DFT results

Task: estimate the r2SCAN+rVV10 result for MoW2NbS8 (#156).
Answer: formation energy -1.07 eV/atom

Q: What does GGA-PBEsol give for LiIn3P2Te2 (P-4m2)?
A: The elastic stiffness c13 is 30.40 GPa, the elastic stiffness c33 is 52.96 GPa, the elastic stiffness c44 is 14.23 GPa, the Poisson's ratio (Voigt–Reuss–Hill average) is 0.324, the longitudinal acoustic velocity (polycrystalline average) is 3.591 km/s and the transverse wave speed cT in a polycrystalline solid is 1.832 km/s.

Q: What does PET-OMat-S (machine-learned potential) give for In4PAsSb2 (I-42m)?
A: The formation energy is -0.14 eV/atom.

Q: What does EAM (force field) give for Ag3Mo4 (#69) (remark: doubtful: it relaxed to a cell whose proportions differ from the given one's by over 8%)?
A: The polycrystalline shear modulus in the Voigt-Reuss-Hill approximation is 63.70 GPa, the VRH Young's modulus is 169.5 GPa, the Poisson's ratio (Voigt–Reuss–Hill average) is 0.330, the longitudinal acoustic velocity (polycrystalline average) is 4.995 km/s, the transverse wave speed cT in a polycrystalline solid is 2.516 km/s and the Debye temperature (elastic) is 328.8 K.